1. RP-phase Sr4Ti3O10 with 2 Ca_Sr per 2 f.u., lowest arrangement found, stress-free, space group Pc, the ideal Ruddlesden-Popper cell's axes a ≤ b: DFT-LDA (remark: the same calculation in PBEsol on the r2SCAN+rVV10 structure missed its lab check; the Ruddlesden-Popper cell can't hold tilts that may lower it) clamped-ion permittivity ε∞,a 5.70, ε∞ along b 5.70, high-frequency relative permittivity parallel to the c axis 5.52
2. perovskite SrZrO3 with 4 Hf for Zr in 8 formula units, one quasi-random cell, stress-free, space group P-1, pseudocubic axes a ≤ b ≤ c: DFT-LDA (remark: the same calculation in PBEsol on the r2SCAN+rVV10 structure missed its lab check) clamped-ion permittivity ε∞,a 4.54, ε∞ along b 4.58, high-frequency relative permittivity parallel to the c axis 4.58
3. perovskite-phase BaTiO3 with Bi occupying 1 of the Ba sites and Sc occupying 1 of the Ti sites in 8 formula units, single SQS realization in space group R3m, no external stress, a ≤ b ≤ c in the pseudocubic frame: DFT-LDA (remark: the same calculation in PBEsol on the r2SCAN+rVV10 structure missed its lab check) clamped-ion permittivity ε∞,a 6.01, ε∞ along b 6.01, high-frequency relative permittivity parallel to the c axis 6.01